Simulation summary

NaMg2AlSeS3 [Cm, no. 8], biaxially strained by +2% in the (010) plane
functional: HSE06
mean atomic volume: 24.0 Å3/atom

Cs2NiRhS4 [P2/c], -2% uniaxial strain along [010]
functional: r2SCAN
mean atomic volume: 22.0 Å3/atom

HfTi4MoSi4 [P4/m, no. 83]
functional: OFR2
density of electronic states g(E) within roughly 0.2 eV on either side of the Fermi level: 0.470 states/eV per atom

C15 CaIr2 [Fd-3m]
functional: r2SCAN+rVV10
mean atomic volume: 17.7 Å3/atom